Calculated properties

| formula | space group | system | functional | result |
|---|---|---|---|---|
| AuCuNi$_4$Sn$_2$ | R-3m, No. 166 | - | BLYP | formation energy 0.06 eV/atom |
| rock-salt indium(III) nitride | - | uniaxial strain ε = -0.75% along [001] | r2SCAN meta-GGA | lowest optical phonon at the zone centre (negative if imaginary) 273.2 cm⁻¹ |